Calculated properties

Calculations on LiPb3SiSe4Cl3 (P63) with HSE06 yield a calculated electronic band gap of 3.10 eV.

Calculations on Sr3Ge2Sb4 (P2_1/c, #14) with HSE06 yield a calculated electronic band gap of 0.90 eV.